First-principles data

Task: estimate the DFT-PBEsol result for La4Hf3O12 in R-3.
Answer: ρ_calc 8.421 g/cc, nearest-neighbor distance averaged over all atoms 2.124 Å, lattice parameter a 5.762 Å, c-axis length 26.40 Å and mean bond length between the Hf site and its 6 nearest neighbours 2.077 Å